Crystal; Space group; Theory; Remark; Result; measured
rhombohedral Ag2ClK3Te2; R-3m; r2SCAN+rVV10; -; "mass per unit volume 4.19 g/cm^3; cohesive energy per atom 3.05 eV per atom"; -
LiTaF6; R-3; r2SCAN; -; cell volume per atom 13.3 Å^3/atom; -
orthorhombic Lu3PS3; Pmmm; HSE06; -; calculated Eg 0.90 eV; -
Lu2SbO3Br3; P-3m1; r2SCAN+D4; -; cell volume per atom 20.5 Å^3/atom; -
BeHPO4·H2O; Cc; HSE06; -; calculated Eg 7.42 eV; -
perovskite CuNdO3; Pnma; r2SCAN; 4f levels left out; calculated direct band gap 0.96 eV; -
cubic CrS4Zn3; P-43m; r2SCAN; the magnetic order is undecided; total magnetic moment per atom 0.50 Bohr magnetons per atom; -
cubic potassium bismuthide; Fm-3m; r2SCAN; -; E_f -0.50 eV per atom; K3Bi (Na3Bi type, P63/mmc): formation enthalpy = -54.1 kcal/mol, or -0.587 eV/atom (298 K)
NbGa5; P4/mmm; PBE; -; total magnetic moment per atom 0.00 Bohr magnetons per atom; -
monoclinic rhenium hexafluoride; C2/c; r2SCAN+rVV10; -; E_f -2.35 eV per atom; -
trigonal C6NaSn; P-3m1; r2SCAN+rVV10; -; total magnetic moment per atom 0.00 Bohr magnetons per atom; -
cubic Be2Co3Si; Fd-3m; r2SCAN; -; E_f -0.04 eV per atom; -
zircon-type thorium germanate; -; HSE06; -; calculated direct band gap 6.02 eV; -
orthorhombic ordered Mg0.5Cd0.5S; Pmc21; HSEsol; -; calculated Eg 3.21 eV; -
cotunnite-type barium bromochloride; -; r2SCAN0; -; cell volume per atom 33.5 Å^3/atom; -
cubic AcClS; F-43m; HSE06; -; calculated Eg 4.73 eV; -